{"formula": "MgAl2Te3Se", "sg": "P1, no. 1", "xc": "r2SCAN+rVV10", "mean Bader charge (Mg) [e]": 1.61, "mean Bader charge (Al) [e]": 2.06, "mean Bader charge (Te) [e]": -1.40, "mean Bader charge (Se) [e]": -1.53}
{"formula": "Rb3CeY2Te6", "sg": "C2/m, no. 12", "xc": "r2SCAN+rVV10", "formation energy [eV per atom]": -1.7}
{"formula": "Sc2Fe5AlB2", "sg": "P4/mbm, no. 127", "xc": "r2SCAN", "mean Bader charge (Sc) [e]": 1.50, "mean Bader charge (Fe) [e]": -0.39, "mean Bader charge (Al) [e]": 0.83, "mean Bader charge (B) [e]": -0.93}
{"formula": "Ca2Rh5Sn4", "sg": "Fmmm, no. 69", "xc": "r2SCAN", "interband ε2 (0.5 eV)": 65, "interband ε2 (0.75 eV)": 55, "interband ε2 (1 eV)": 31, "interband ε2 (1.25 eV)": 20, "interband ε2 (1.5 eV)": 20, "interband ε2 (2 eV)": 12}
{"formula": "MgAgAl3", "sg": "P-1, no. 2", "xc": "r2SCAN", "formation energy [eV per atom]": 0.0}
{"formula": "LaGa2AlS6", "sg": "C2/c", "xc": "r2SCAN", "quadrupole coupling size (Ga) [MHz]": 20.8, "highest NQR line (Ga) [MHz]": 10.8, "field gradient Vzz (Al) [×10²¹ V/m²]": -1.95, "field gradient's asymmetry (Al)": 0.51, "quadrupole coupling size (Al) [MHz]": 6.91, "highest NQR line (Al) [MHz]": 1.98}
{"formula": "HfRh6Zn5", "sg": "Cmmm, no. 65", "xc": "r2SCAN", "absorption of a small sphere in water (400 to 700 nm) [μm²/μm³]": 16, "absorption of a small sphere in water (700 to 1350 nm) [μm²/μm³]": 6.7}
{"formula": "ZnMnRuO6", "sg": "P42nm, no. 102", "xc": "r2SCAN+U shifted to the HSE06 gap", "refractive index at 589 nm (across c)": 4.04, "refractive index at 589 nm (along c)": 3.58}
{"formula": "MgInBi2", "sg": "P4/mmm, no. 123", "xc": "r2SCAN+rVV10", "plasma frequency [eV]": 7.32, "rms Fermi velocity [×10⁵ m/s]": 11.2, "resistivity times mean free path [×10⁻¹⁶ Ω m²]": 10.9, "lowest plasma frequency [eV]": 5.91, "highest plasma frequency [eV]": 7.94, "resistivity times mean free path along best axis [×10⁻¹⁶ Ω m²]": 9.80}
{"formula": "MgScZr2N4", "sg": "Imma", "xc": "r2SCAN", "elastic constant (C44) [GPa]": 173, "elastic constant (C55) [GPa]": 169, "elastic constant (C66) [GPa]": 144}
{"formula": "Tl3MnHf2Se6", "sg": "C2/m, no. 12", "xc": "r2SCAN+rVV10", "site moments (Mn) [μB]": 4.34}
{"formula": "TaNbC", "sg": "P3m1, no. 156", "xc": "r2SCAN", "shear modulus [GPa]": 130, "Young's modulus [GPa]": 333, "Poisson ratio": 0.28, "density [g/cm³]": 11.3, "hydrostatic bulk modulus [GPa]": 253, "universal anisotropy index": 0.74}